{"formula": "electron-attachment-induced PF3 loss from gas-phase Rh(PF3)2 giving Rh(PF3)⁻", "xc": "PBE0-D3(BJ)//ωB97X-D3(BJ)", "remark": "not checked against measurements", "thermochemical threshold at 0 K [eV]": 0.30}
{"formula": "isolated neutral Tc–Bi atom pair", "case": "lowest-energy state found, with respect to the isolated atoms", "xc": "scalar-relativistic CCSD(T)", "remark": "not checked against measurements", "potential energy of interaction with the atoms 1.1 Å apart [eV]": 202.4}
{"formula": "rhombohedral YOF", "sg": "R-3m", "case": "Hf on Y's site", "xc": "HSE", "remark": "the carriers may be the host's own; a charge may not be stable; this method missed its lab check", "lowest thermodynamically stable charge state [e]": -1}
{"formula": "4H-carborundum", "case": "O in an interstitial position (O_{i}), N↑ − N↓ equivalent to 1 μB at q = -1 and 0 μB at q = -2, higher-lying local minimum at q = -1", "xc": "DD-r²SCAN", "remark": "one charge is never the lowest (negative U); such values missed their lab check", "emission linewidth at 0 K for electron capture by the -1 charge state [eV]": 0.66}